Calculations on AlSe2Y4 (010) (space group No. 63) (film thickness 13.2 Å) with DFT-PBEsol yield a surface energy per unit area of 1.10 J m⁻².
With DFT-HSE06, we obtain for neutral P on the Sb site (P_Sb) (next to 4 Ga) in AlGa5P2Sb4 (space group No. 1) (calculated in a cell of 24 atoms) a computed width of the largest electronic gap close to E_F of 1.085 eV and a computed E_gap (HOMO-LUMO) of 1.085 eV.
Calculations on Pt substituting for Si in SiO2 (space group I-42d) (1 in 16) with DFT-r2SCAN yield a net spin magnetisation per cell of 2 Bohr magnetons and a maximum local spin moment of 0.818 Bohr magnetons.
With HLE16, we obtain for Br3Ge2I3Sr (space group No. 8) an effective mass of electrons of 0.86 m₀.
With PBEsol+DMFT, we obtain for the (100) surface of Ba2CoB2O6 (space group C2/m) (8.3 Å film) (remark: not the ground state) a largest long-lived d-shell local moment in the paramagnetic state of 2.900 Bohr magnetons and a maximum instantaneous local moment of a d shell of 2.920 Bohr magnetons.
With r2SCAN+D4, we obtain for a neutral In vacancy in Fr2AgInCl6 (space group Fm-3m) (40-atom cell, from the pure elements) a defect formation energy of 5.62 eV.
Calculations on AgHfInS3 (010) (space group No. 63) (film thickness 15.0 Å) with rMS-RPBEl yield an electron affinity χ of 4.30 eV.
With DFT-r2SCAN, we obtain for Au3Zr (100) (space group No. 59) (film thickness 7.2 Å) a WF of 4.52 eV.
Calculations on a Cu substitutional on Ti (Cu_Ti) in ramsdellite O2Ti (space group No. 62) (1-in-8 replacement) with r2SCAN+rVV10 yield a substitution energy E_sub of 9.96 eV.
Calculations on HTe2V (space group No. 160) with HSE06+D3 yield an effective mass of electrons of 0.58 m₀.
With rev-vdW-DF2, we obtain for an Al substitutional on Si (Al_Si) in SSiTe (space group No. 2) (1-in-12 replacement) (remark: doubtful) a net spin magnetisation per cell of 0.248 Bohr magnetons and a maximum local spin moment of 0.044 Bohr magnetons.
With SevenNet-l3i5 (machine-learned potential), we obtain for a neutral vacancy on the N sublattice (V_N) in NSnTi2 (space group No. 194) (32 atoms per supercell, pure elements as reference) a defect formation energy of 4.01 eV.